First-principles data

Calculations on C<sub>10</sub>H<sub>4</sub>Br<sub>4</sub>N<sub>2</sub> (Cc, No. 9) (4 GPa) with HISS yield a calculated smallest direct gap of 4.311 eV and a hole mass (harmonic mean over directions) of 2.551 m_e.
With optB86b-vdW, we obtain for InNF (C2/m) a volume of 20.7 Å³ per atom.
With r2SCAN+D3(BJ), we obtain for RnF<sub>3</sub> (P2<sub>1</sub>/c, No. 14) a volume of 19.0 Å³ per atom.
Calculations on InAl<sub>5</sub>NAs<sub>5</sub> (Pmm2, No. 25) with SevenNet-l3i5+D3(BJ) (machine-learned potential) yield a bulk modulus of 78 GPa.
With r2SCAN, we obtain for Mg<sub>2</sub>CdZnS<sub>4</sub> (Cm, No. 8) a density of 3.281 g/cm³, a mean distance to the nearest neighbour of 2.404 Å, a lattice constant a of 13.19 Å, a lattice constant b of 3.979 Å, a lattice constant c of 6.943 Å and a β of the conventional cell of 99.87 °.
With PET-OMat-S (machine-learned potential), we obtain for Ca<sub>6</sub>Pt<sub>2</sub>Au (P-31m, No. 162) a shear modulus (Hill average) of 11.20 GPa, a Young's modulus (Hill average) of 29.29 GPa, an elastic constant C11 of 40.86 GPa, an elastic constant C12 of 20.87 GPa, an elastic constant C13 of 19.29 GPa and an elastic constant C33 of 31.14 GPa.
Calculations on RhPtAgAl (F-43m, No. 216) (15 GPa) with r2SCAN+SOC yield a calculated band gap of 0.00 eV.
With r2SCAN, we obtain for Rb2AsGeH (P21/m) a mean distance from the Ge site to its first shell of neighbours of 1.639 Å.
With LAK, we obtain for NaCl-type CdTe (ε<sub>biax</sub> = +0.75% in the (111) plane) a density of states within about 0.2 eV of the Fermi level of 0.433 states/eV per atom, a mean Fermi velocity of 4.406 10⁵ m/s, an energy relative to the unstrained cell of 0.709 meV/atom and a mean in-plane stress, positive in tension of 0.539 GPa.
Calculations on MgHCl (P6<sub>3</sub>/mmc, No. 194) (ε<sub>biax</sub> = +0.75% in the (11-20) plane) with GLLB-SC yield a hole mass (harmonic mean over directions) of 1.066 m_e.
With G0W0+BSE, we obtain for CS<sub>14</sub> (R-3m, No. 166) (8 GPa) a refractive index at 589 nm with excitons of 3.018.
With r2SCAN+D3(BJ), we obtain for Hg<sub>2</sub>SO<sub>4</sub> (P2/c, No. 13) an energy of formation of -1.10 eV per atom. When it is measured, the formation enthalpy is -741.99 kJ/mol (298 K).
Calculations on LiAlSiGeO6 (P2) (+1% biaxial strain in the (010) plane) with r2SCAN yield a hole mass (harmonic mean over directions) of 2.489 m_e, an energy relative to the unstrained cell of 0.913 meV/atom and a mean in-plane stress, positive in tension of 1.183 GPa.
Calculations on CaCoAuSi<sub>2</sub> (I-4m2, No. 119) with PBEsol yield a transverse speed of sound in a polycrystal of 2.874 km/s and an elastic Debye temperature of 375.0 K.
Calculations on Lu<sub>2</sub>SSe<sub>2</sub> (Immm, No. 71) with SCAN yield a hole mass (harmonic mean over directions) of 0.375 m_e.
With HSE06+D3, we obtain for C4F6 (R-3m) (+2% biaxial strain in the (0001) plane) a lowest optical phonon at the zone centre (negative if imaginary) of -39.92 cm⁻¹.
With HSE06, we obtain for Ag<sub>2</sub>Zn<sub>3</sub>Tl<sub>3</sub> (R32, No. 155) a density of states within about 0.2 eV of the Fermi level of 0.226 states/eV per atom.
Calculations on Ni<sub>2</sub>Cu<sub>2</sub>InBi (P-6m2, No. 187) with HSE06 yield a density of states within about 0.2 eV of the Fermi level of 0.199 states/eV per atom.
With HSE06, we obtain for C<sub>14</sub>H<sub>24</sub>CoN<sub>2</sub>O<sub>15</sub>As<sub>4</sub> (C2/c, No. 15) (remark: doubtful: the run may have ended in a false, metastable or unconverged electronic or spin state) a calculated band gap of 3.41 eV.
With PBEsol, we obtain for CdZn3S4 (P-4m2) a bulk modulus of 74 GPa.
With BEEF-vdW, we obtain for ZrRuCo<sub>4</sub> (F-43m, No. 216) (remark: doubtful: it includes the strain energy of another functional's geometry) an energy of formation of -0.14 eV per atom.
Calculations on Ac2SiCl2 (P-3m1) with rev-vdW-DF2 (remark: doubtful) yield a hole mass (harmonic mean over directions) of 0.994 m_e.
Calculations on Pt<sub>2</sub>Ni<sub>3</sub> (I4/mmm, No. 139) with PBEsol yield a density of 15.18 g/cm³, a mean distance to the nearest neighbour of 2.537 Å, a lattice constant a of 2.659 Å, a lattice constant c of 17.52 Å and a mean distance from the Ni site to its 12 nearest neighbours of 2.586 Å.
With TASK, we obtain for Cs<sub>2</sub>UO<sub>4</sub> (I4/mmm, No. 139) (ε<sub>biax</sub> = +1.5% in the (001) plane) a calculated smallest direct gap of 2.245 eV.